Calculated properties

At the HSE06 on r2SCAN+rVV10 geometries level, a freestanding HfO2 membrane with (010) faces and 4 cation layers, derived from the antipolar orthorhombic Pbca polymorph (Miller indices referred to a 10.0 × 5.2 × 5.0 Å cell, clean surface) (remark: not checked against measurements; it may have no barrier to the lower form; only metastable) shows a surface energy γ (mean of both faces) of 1.72 J/m², a total energy relative to the bulk m-phase (P21/c) of 731.7 meV per cation and a vacuum-level difference ΔE_vac between the two sides (absolute value) of 0.00 eV.
At the PBEsol on r2SCAN+rVV10 geometries level, a free-standing ZrO2 slab (parent phase: monoclinic P21/c, orientation: (-101), cation layers: 8) (35 Å² surface cell, 3 HF added to each of the top and bottom faces) (remark: not checked against measurements) shows a surface energy γ (mean of both faces, relative to the crystal and free HF at 0 K) of -0.98 J/m², an energy with respect to the bulk monoclinic (P21/c) phase and isolated HF at 0 K of -269.9 meV per cation and a ΔE per adsorbed HF with respect to the clean film (negative when adsorption is favored) of -1.707 eV.
At the r2SCAN on r2SCAN+rVV10 geometries level, a free-standing Hf0.5Zr0.5O2 slab (parent phase: monoclinic P21/c, orientation: (011), cation layers: 7) (Hf/Zr/Hf/Zr plane sequence, bare faces) (remark: not checked against measurements) shows a surface energy γ (mean of both faces) of 1.80 J/m², a total energy relative to the bulk m-phase (P21/c) of 603.3 meV per cation and a vacuum-level difference ΔE_vac between the two sides (absolute value) of 0.40 eV.